According to DFT-r2SCAN, Na$_4$ZnAs$_2$ (R$\bar{3}$m) (-0.8% (0001) biaxial strain) has a V/N of 26.4 Å^3/atom. At the r2SCAN+rVV10 level, SrAu2Al3 (P6/mmm) shows a V/N of 19.7 Å^3/atom. According to DFT-r2SCAN, GaAlPSb (Pmm2) (+3% (010) biaxial strain) has a V/N of 25.6 Å^3/atom. According to HSEsol, Cr2Mn3Al (P4/mmm) (-1.5% biaxial strain in the (001) plane) has a V/N of 10.6 Å^3/atom. At the DFT (LDA) level, AgBTe$_2$ (I$\bar{4}$2d) shows a V/N of 23.3 Å^3/atom. According to DFT-r2SCAN, Al3GaN2AsP (Cm) has a V/N of 15.4 Å^3/atom. According to DFT-PBEsol, hafnium oxysulfide (HfOS) (P4/nmm) has a V/N of 13.1 Å^3/atom. According to DFT (LDA), TiTa4 (R-3m) has a V/N of 17.0 Å^3/atom.